DFT results

| Formula | Symmetry | System | Theory | Result |
|---|---|---|---|---|
| Cl6 Cs2 Sb1 | I4_1/amd, no. 141 | -4.5% biaxial strain in the (100) plane | MACE-MPA-0 (machine-learned potential) | strain-induced change in total energy 6.798 meV/atom; mean in-plane normal stress in the tension-positive convention -0.726 GPa |
| vanadium tin selenide (VSnSe4) | - | sheet, -0.5% uniaxial strain in its plane, at right angles to a shortest lattice vector | SevenNet-l3i5 (machine-learned potential) | strain-induced change in total energy 0.116 meV/atom; in-plane uniaxial stress (+ tensile, − compressive) -0.196 N/m |
| rutile-type SiO2 | - | +2.4% uniaxial strain along [110] | DFT (LDA) | strain-induced change in total energy 7.768 meV/atom; uniaxial tensile stress (negative in compression) 13.08 GPa |
| ordered Sc0.5Ga0.5N | P4/mmm, no. 123 | -2.4% uniaxial strain along [100] | DFT-r2SCAN | strain-induced change in total energy 7.973 meV/atom; uniaxial tensile stress (negative in compression) -10.10 GPa |